Calculations on the reaction Hf(NMe2)4 → Hf(NMe2)3* + NMe2* (Hf(NMe2)4 = tetrakis(dimethylamido)hafnium) at a full inhibitor layer of aniline (bound by aniline → C6H6N* + ½ H2; 2.7 per nm²) on bare tungsten(110) (simulation cell cross-section 1.48 nm²) with rev-vdW-DF2//r²SCAN+rVV10 (remark: not checked against measurements; the inhibitors move aside, over an unknown barrier) yield an apparent barrier (transition state vs. separated reactants) of 1.00 eV, a barrier height measured from the adsorbed state of 1.82 eV, an E_TS(inhibited) − E_TS(uninhibited), each at its best site of 4.00 eV and an E(adsorbed products) − E(separated reactants) of -0.11 eV. Calculations on the reaction Ru(EtCp)(NC4H4) → C11H12NRu* + H* (by C-H scission, on the surface's metal atoms; Ru(EtCp)(NC4H4) = (ethylcyclopentadienyl)(pyrrolyl)ruthenium) on clean (100)-oriented TiN surface (simulation cell cross-section 1.16 nm²) with optB88-vdW//r²SCAN+rVV10 (remark: r2SCAN+rVV10 missed its lab check on barriers; a structure isn't fully relaxed) yield an apparent barrier (transition state vs. separated reactants) of -0.58 eV and a maximum barrier from a local minimum on the reaction path of 2.07 eV. With rev-vdW-DF2//r²SCAN+rVV10, we obtain for the reaction [C7H18NO2Si]* + Ru(tmm)(CO)3 → [C7H18NO2Si]Ru(tmm)(CO)2* + CO (Ru(tmm)(CO)3 = tricarbonyl(trimethylenemethane)ruthenium) at a full inhibitor layer of (3-aminopropyl)triethoxysilane (bound by APTES + H* → SiC7H18NO2* + C2H6O; 0.7 per nm²) on methylated amorphous SiO2 (a model of SiOCH), with 2.8 Si-CH3 and 1.4 OH per nm² (1.45 nm² cell) (remark: not checked against measurements; an unconfirmed saddle; one patch of a glass that a learned potential made; the slab may have a lower form) an apparent barrier (transition state vs. separated reactants) of 1.22 eV and a barrier height measured from the adsorbed state of 1.82 eV. With r²SCAN+rVV10, we obtain for the reaction Ru(tmm)(CO)3 → Ru(CO)3* + tmm* (Ru(tmm)(CO)3 = tricarbonyl(trimethylenemethane)ruthenium) at a full inhibitor layer of 2,2,6,6-tetramethyl-3,5-heptanedione (enol) (bound by Hthd → C11H19O2* + ½ H2; 1.3 per nm²) on bare copper(111) (simulation cell cross-section 1.48 nm²) (remark: not checked against measurements; a higher saddle may lie on the way; from a constrained structure, not a true saddle; the inhibitors move aside, over an unknown barrier; the top may be a constrained point on the way into the layer) an apparent barrier (transition state vs. separated reactants) of -0.26 eV and an E_TS(inhibited) − E_TS(uninhibited), each at its best site of 0.27 eV. With ωB97M-V//r²SCAN+rVV10, we obtain for the reaction O-H* + HfCl4 → O-HfCl3* + HCl at a full inhibitor layer of butyltrihydroxysilane (bound by Si(nBu)(OH)3 + OH* → SiC4H11O3* + H2O; 4.2 per nm²), less one molecule per cell, on amorphous HfO2 surface with an OH density of 6.7 nm⁻² (simulation cell cross-section 1.19 nm²) (remark: not checked against measurements; from a constrained structure, not a true saddle; one patch of a glass that a learned potential made; the reference layer relaxed to a lower form) an apparent barrier (transition state vs. separated reactants) of -0.83 eV, a barrier height measured from the adsorbed state of 0.94 eV and an E_TS(inhibited) − E_TS(uninhibited), each at its best site of 0.77 eV. Calculations on the reaction Al(iBu)3 → C12H26Al* + H* (by C-H scission; Al(iBu)3 = triisobutylaluminium) at a full inhibitor layer of butanethiol (bound by BuSH → C4H9S* + ½ H2; 5.7 per nm²), less one molecule per cell, on bare ruthenium(0001) (simulation cell cross-section 1.57 nm²) with optB88-vdW//r²SCAN+rVV10 (remark: not checked against measurements; an unconfirmed saddle) yield an apparent barrier (transition state vs. separated reactants) of -0.06 eV, a barrier height measured from the adsorbed state of 1.10 eV and an E_TS(inhibited) − E_TS(uninhibited), each at its best site of 2.00 eV. Calculations on the reaction Ru(tmm)(CO)3 → RuC6H6O2* + CO* (Ru(tmm)(CO)3 = tricarbonyl(trimethylenemethane)ruthenium) at a full inhibitor layer of (dimethylamino)trimethylsilane (bound by SiMe3(NMe2) → SiC3H9* + C2H6N*; 1.1 per nm²), less one molecule per cell, on Mo(110) surface covered by half a monolayer of oxygen on triply coordinated sites in a (2×1) pattern (simulation cell cross-section 1.82 nm²) with rev-vdW-DF2//r²SCAN+rVV10 (remark: not checked against measurements; from a constrained structure, not a true saddle) yield an apparent barrier (transition state vs. separated reactants) of -0.57 eV and an E_TS(inhibited) − E_TS(uninhibited), each at its best site of -0.35 eV. Calculations on the reaction Hf(NMe2)4 → C8H23HfN4* + H* (by C-H scission; Hf(NMe2)4 = tetrakis(dimethylamido)hafnium) at a full inhibitor layer of acetic acid (bound by AcOH → C2H3O2* + ½ H2; 7.2 per nm²) on bare platinum(111) (simulation cell cross-section 1.67 nm²) with optB88-vdW//r²SCAN+rVV10 (remark: not checked against measurements; an inhibitor lifts off the surface, over an unknown barrier; an unconfirmed saddle; includes a rearrangement of the surface; the inhibitors move aside, over an unknown barrier) yield an apparent barrier (transition state vs. separated reactants) of 0.06 eV, a barrier height measured from the adsorbed state of 0.79 eV and an E_TS(inhibited) − E_TS(uninhibited), each at its best site of 2.97 eV. With rev-vdW-DF2//r²SCAN+rVV10, we obtain for the reaction Ta(NMe2)5 → Ta(NMe2)4* + NMe2* (Ta(NMe2)5 = pentakis(dimethylamido)tantalum) at a full inhibitor layer of aniline (bound by aniline → C6H6N* + ½ H2; 3.9 per nm²) on bare cubic TaN(100), distorted (1.54 nm² cell) (remark: not checked against measurements; a structure isn't fully relaxed; from a constrained structure, not a true saddle; its electronic state is in doubt; the ideal slab's distortion is peculiar to this cell) an apparent barrier (transition state vs. separated reactants) of 6.10 eV, a barrier height measured from the adsorbed state of 6.70 eV and an E_TS(inhibited) − E_TS(uninhibited), each at its best site of 8.11 eV. Calculations on the reaction [C6H5O3P]H* + MoCl5 → [C6H5O3P]MoCl4* + HCl at a full inhibitor layer of phenylphosphonic acid (bound by PhPO3H2 + OH* → PC6H6O3* + H2O; 3.6 per nm²), less one molecule per cell, on amorphous Al2O3 surface with an OH density of 7.2 nm⁻² (simulation cell cross-section 1.11 nm²) with optB88-vdW//r²SCAN+rVV10 (remark: not checked against measurements; an unconfirmed saddle; one patch of a glass that a learned potential made; the reference layer relaxed to a lower form; the slab has a lower form) yield an apparent barrier (transition state vs. separated reactants) of 0.80 eV and a barrier height measured from the adsorbed state of 1.99 eV.